Simulation summary

At the rVV10 level, a freestanding sheet of MoSSe [R3m, #160] (2 monolayers) shows a conduction-band effective mass of 0.54 m0. At the MS0 level, Fe4As4SbP3 [Cm, #8] shows a conduction-band effective mass of 1.24 m0. At the DFT-PBEsol level, Cd3Mg2Se2Te3 [Imm2, #44] shows a conduction-band effective mass of 0.11 m0. At the HISS level, Cd4SSe2Te [I-42m, #121] shows a conduction-band effective mass of 0.13 m0. According to DFT-HSE06, Ir3Mn3Zr3SiGe2 [Imm2, #44] has a conduction-band effective mass of 0.70 m0. At the DFT-PBEsol level, RuTa2ZrBa4O12 [R-3m, #166] shows a conduction-band effective mass of 0.91 m0. According to DFT-r2SCAN, ZnLiRbTeS [C2221, #20] has a conduction-band effective mass of 0.24 m0. According to HISS, Na5H4F [C2/m, #12] has a conduction-band effective mass of 0.55 m0. At the HSE12s level, RhNaS2 [P-3m1, #164] shows a conduction-band effective mass of 0.40 m0. At the DFT-r2SCAN level, VTa5N10 [Amm2, #38] shows a conduction-band effective mass of 0.61 m0. At the vdW-DF-cx level, PdGeS2Se [C2/m] shows a conduction-band effective mass of 0.33 m0. At the DFT-r2SCAN level, Sc4SbAs3O12 [R3m] shows a conduction-band effective mass of 0.95 m0.